{"formula": "Cs2ZrF4Br2", "sg": "P4/mmm", "case": "+2% uniaxial strain along [001], other dimensions held", "xc": "PET-MAD-S 1.6 (machine-learned potential)", "E_strain [meV per atom]": 0.630, "uniaxial stress (+ tensile, − compressive) [GPa]": 0.396}
{"formula": "Zn2NCl", "sg": "P3m1, No. 156", "case": "+2% biaxial strain parallel to (0001)", "xc": "SevenNet-0+D3(BJ) (machine-learned potential)", "E_strain [meV per atom]": 7.931, "avg. in-plane stress (+ = tension) [GPa]": 3.614}